[GGA-PBEsol] MnK2Cl4Br2 [I4/mmm]: maximum local spin moment = 2.820 Bohr magnetons
[rev-vdW-DF2+U] UO2Br [Cmcm], atomically thin sheet, 1 layer: maximum local spin moment = 1.078 Bohr magnetons
[sX-LDA] BiCr4Se8 [R-3m]: maximum local spin moment = 3.645 Bohr magnetons
[GGA-PBEsol] barium nitride hydride (Ba2NH) [P-3m1], carbon incorporated on the nitrogen sublattice, 1 in 9 (remark: doubtful: two programs disagree under PBEsol): maximum local spin moment = 0.366 Bohr magnetons
[HISS] CsCrSe2 [R-3m], (11-20) surface, 5.8 Å film: maximum local spin moment = 3.501 Bohr magnetons
[LDA] CoZn3F8 [C2/m]: maximum local spin moment = 2.597 Bohr magnetons
[HSE06] Sr2OBr2 [Ibam], P substituting for O, 1 in 6 (remark: doubtful: differences from other cells or methods may come from unequal k-meshes, smearings or other settings): maximum local spin moment = 0.635 Bohr magnetons
[GGA-PBEsol] MnSrBa2S5O [I4mm] (remark: doubtful): maximum local spin moment = 2.275 Bohr magnetons
[r²SCAN] MnCaCs2F6 [Fm-3m]: maximum local spin moment = 4.456 Bohr magnetons
[r2SCAN50] Ca5As4P4 [C2/m], tin incorporated on the arsenic sublattice, 1 in 8: maximum local spin moment = 0.206 Bohr magnetons
[BLYP] Mn2KRbCl6 [Cmmm]: maximum local spin moment = 4.571 Bohr magnetons, E_mix (ref. KMnCl3 and RbMnCl3, both P4/mbm) = 2.398 meV atom⁻¹
[r²SCAN] MnCa5P4 (010) [Cm], 8.1 Å film (remark: not the ground state): maximum local spin moment = 4.056 Bohr magnetons